According to rSCAN, a two-dimensional crystal of GeSe (on the lattice of SnSe) has a CBM depth below vacuum of 3.81 eV.
According to DFT-LDA, a two-dimensional crystal of BiSbGa2Te6 (+3% biaxial strain in its plane) (remark: doubtful) has a CBM depth below vacuum of 4.76 eV.
According to HSE06@PBE, a two-dimensional crystal of Bi3SbTe6 (+0.5% biaxial strain in its plane) has a CBM depth below vacuum of 4.19 eV.
At the r2SCAN meta-GGA level, a sheet of BiSbSeTe2 (remark: doubtful) shows a CBM depth below vacuum of 4.41 eV.
According to DFT (PBE), a two-dimensional crystal of ordered Hf0.5Zr0.5NBr has a CBM depth below vacuum of 4.27 eV.
At the DFT (PBE) level, a two-dimensional crystal of Zn2NBr (remark: doubtful) shows a CBM depth below vacuum of 3.64 eV.
According to HSE06@PBE, a two-dimensional crystal of ordered SnS0.5Te0.5 has a CBM depth below vacuum of 3.34 eV.
According to DFT (PBEsol), a two-dimensional crystal of BiSbTe3 has a CBM depth below vacuum of 4.39 eV.
According to WC, a sheet of Cu2WS4 has a CBM depth below vacuum of 4.08 eV.
According to DFT (PBEsol), a sheet of Bi2S3 has a CBM depth below vacuum of 4.46 eV.
According to r2SCAN meta-GGA, a two-dimensional crystal of BiSbSe3 (+4.8% biaxial strain in its plane) (remark: doubtful) has a CBM depth below vacuum of 5.62 eV.
At the HSE06@PBE level, a sheet of WTe2 shows a CBM depth below vacuum of 3.10 eV.
At the PBE0@PBE level, a two-dimensional crystal of As2S3 shows a CBM depth below vacuum of 4.00 eV.
At the HSE06 hybrid DFT level, a sheet of Sb2S3 (-0.5% biaxial strain in its plane) shows a CBM depth below vacuum of 4.84 eV.
At the r2SCAN meta-GGA level, a two-dimensional crystal of MoSe2 (+1.5% biaxial strain in its plane) shows a CBM depth below vacuum of 4.27 eV.
According to DFT (PBE), a two-dimensional crystal of WSSe (-1% biaxial strain in its plane) (remark: doubtful) has a CBM depth below vacuum of 3.97 eV.